DFT results

According to WC, CaF2 (Fm-3m) (-1% biaxial strain in the (001) plane) has a theoretical band gap of 7.4 eV. As measured, unstrained CaF2 (fluorite, Fm-3m) has a band gap of 12.0 eV.

According to GGA-PBEsol, an isolated sheet of Sb$_2$SeTe$_2$ (uniaxially strained by +3% along a shortest lattice vector) has an IP of 5.0 eV.

According to revTPSS, hcp Zr has a mean density of states in a window of roughly ±0.2 eV centred on E$_F$ of 0.991 states/eV per atom.

At the r2SCAN+rVV10 level, CoF2 (P42/mnm) (-2.4% biaxial strain in the (001) plane) shows a theoretical smallest direct gap of 1.716 eV.

At the BLYP level, gamma-CuBr (F-43m) (+0.8% uniaxial strain along [110]) shows a min. optical phonon freq. at Γ (imag. as negative) of 104.2 cm^-1.

According to GGA-PBE, MgZnO2 (P3m1) (-3% uniaxial strain along [0001], other dimensions held) has a static k value of 8.

At the WC level, MoZrN$_2$ (P-6m2, No. 187) shows a mean density of states in a window of roughly ±0.2 eV centred on E$_F$ of 0.517 states/eV per atom and a Fermi velocity averaged over the Fermi surface of 2.703 10⁵ m/s.

At the GGA-PBE level, PtRuHfSi$_2$ (I-4m2, No. 119) shows an incompressibility of 199 GPa.